First-principles data

We ran scalar-relativistic CCSD(T) on a free pair of neutral hydrogen and xenon atoms (energies in the center-of-mass system, classical scattering by the repulsive branch of the lowest state identified) (remark: not checked against measurements) and found that its momentum-transfer cross section (at 100 eV) is 1.33 Å², its momentum-transfer cross section (at 300 eV) is 0.596 Å², its momentum-transfer cross section (at 1000 eV) is 0.216 Å² and its momentum-transfer cross section (at 3000 eV) is 0.0698 Å².

We ran scalar-relativistic ωB97M-V on an isolated pair of neutral Ti and Pt atoms (lowest electronic state found, classical scattering by the repulsive part of the potential, by centre-of-mass energy) (remark: not checked against measurements) and found that its momentum-transfer cross section (at 100 eV) is 4.12 Å², its momentum-transfer cross section (at 300 eV) is 2.69 Å², its momentum-transfer cross section (at 1000 eV) is 1.55 Å² and its momentum-transfer cross section (at 3000 eV) is 0.834 Å².

We ran scalar-relativistic CCSD(T) on a free pair of neutral scandium and silver atoms (energies in the center-of-mass system, classical scattering by the repulsive branch of the lowest state identified) (remark: not checked against measurements) and found that its momentum-transfer cross section (at 100 eV) is 4.06 Å², its momentum-transfer cross section (at 300 eV) is 2.49 Å², its momentum-transfer cross section (at 1000 eV) is 1.37 Å² and its momentum-transfer cross section (at 3000 eV) is 0.698 Å².

We ran scalar-relativistic CCSD(T) on a free pair of neutral oxygen and argon atoms (energies in the center-of-mass system, classical scattering by the repulsive branch of the lowest state identified) (remark: not checked against measurements) and found that its momentum-transfer cross section (at 100 eV) is 2.04 Å², its momentum-transfer cross section (at 300 eV) is 1.21 Å², its momentum-transfer cross section (at 1000 eV) is 0.529 Å² and its momentum-transfer cross section (at 3000 eV) is 0.209 Å².

We ran scalar-relativistic CCSD(T) on an isolated pair of neutral Sb and Ir atoms (lowest electronic state found, classical scattering by the repulsive part of the potential, by centre-of-mass energy) (remark: not checked against measurements) and found that its momentum-transfer cross section (at 100 eV) is 5.69 Å² and its momentum-transfer cross section (at 300 eV) is 3.77 Å².

When an isolated pair of neutral P and Tc atoms (lowest electronic state found, classical scattering by the repulsive part of the potential, by centre-of-mass energy) is calculated with scalar-relativistic LDA (remark: not checked against measurements), the momentum-transfer cross section (at 100 eV) is 3.63 Å², the momentum-transfer cross section (at 300 eV) is 2.27 Å², the momentum-transfer cross section (at 1000 eV) is 1.15 Å² and the momentum-transfer cross section (at 3000 eV) is 0.552 Å².

We ran scalar-relativistic MP2 on an isolated neutral S–S atom pair (energies in the center-of-mass system, classical scattering by the repulsive branch of the lowest state identified) (remark: not checked against measurements) and found that its momentum-transfer cross section (at 100 eV) is 3.18 Å², its momentum-transfer cross section (at 300 eV) is 1.76 Å², its momentum-transfer cross section (at 1000 eV) is 0.773 Å² and its momentum-transfer cross section (at 3000 eV) is 0.327 Å².

We ran scalar-relativistic ωB97M-V on a free pair of neutral chlorine and tantalum atoms (energies in the center-of-mass system, classical scattering by the repulsive branch of the lowest state identified) (remark: not checked against measurements) and found that its momentum-transfer cross section (at 100 eV) is 4.15 Å², its momentum-transfer cross section (at 300 eV) is 2.56 Å², its momentum-transfer cross section (at 1000 eV) is 1.35 Å² and its momentum-transfer cross section (at 3000 eV) is 0.698 Å².